First-principles data

compound, functional, remark, adatom binding energy relative to the free atom (negative = bound) [eV]
a single Ru adatom on Cu(100) under 3% of biaxial tension, PBEsol, "the same calculation in r2SCAN+rVV10 missed its lab check on metal adatoms; the adatom is metastable, as it's lower once it enters or rearranges the surface", -4.642